Calculated properties

compound	space group	method	remark	alloy formation enthalpy from the P63/mmc parent compounds CsAcTe2 and CsYTe2 [meV/atom]
Cs2AcYTe4	Imm2	MS0	doubtful: it includes the strain energy of another functional's geometry	12.69